Calculated properties

| Crystal | System | Method | Remark | E_B(F 1s) (adsorbate-free surface E_vac = 0, calibrated to one experimental line) [eV] |
|---|---|---|---|---|
| fluorinated monoclinic HfO2(-111), with 18.3 F per nm² | surface F atom (bonded to Hf, and to Al of the adsorbate; 0.1 Å above the adsorbate-free surface's top heavy atom) beside intact adsorbed AlCl3, coverage 0.76 per nm² | r²SCAN ΔSCF on r²SCAN+rVV10 geometries | its lab check passed, but had no case like this; the surface is metastable, as it has a lower form; a bond of the surface opens | 693.57 |